DFT results

formula & system & theory & calculated smallest direct gap [eV] \\
\hline
Bi1 S6 Sb3 & ultrathin sheet, +2% uniaxial strain in its plane, at right angles to a shortest lattice vector, other dimensions held & PBE0@PBE & 2.977 \\